When Cs3RbCaCr3Br6Cl6 (R-3) is calculated with r²SCAN+rVV10, the maximum on-site magnetic moment is 3.53 Bohr magnetons, the magnetization is 0.24 T and the ferromagnetic stabilization energy relative to the lowest competing magnetic order is 43 meV per magnetic atom.
We ran r2SCAN meta-GGA on Ca13La3O14 (P4mm) (remark: the magnetic order is undecided) and found that its maximum on-site magnetic moment is 0.20 Bohr magnetons, its magnetization is 0.00 T, its spin polarization ratio at the Fermi energy (absolute value) is 19 % and its ferromagnetic stabilization energy relative to the lowest competing magnetic order is 0.0 meV per magnetic atom.